HfMn6Ge6 [P6/mmm, hexagonal], neutral V_Ge (site 3 of 3), 39-atom supercell, elemental reference states
functional: DFT (PBEsol)
E_f: 2.58 eV

Ta3Ru2Al [P4/mmm, tetragonal], neutral V_Ta (next to 4 Al, 4 Ru and 4 Ta), 24-atom supercell, elemental reference states
functional: PET-OMat-S (machine-learned potential)
E_f: 2.01 eV

ordered In0.25Ga0.625Al0.125P [P3m1, trigonal], neutral In_Ga (site 3 of 5), 48-atom supercell, elemental reference states
functional: r2SCAN meta-GGA
E_f: 0.31 eV

In6P3AsSb2 [Pm, monoclinic], neutral V_In (site 4 of 6), 24-atom supercell, elemental reference states
functional: r2SCAN meta-GGA
E_f: 3.34 eV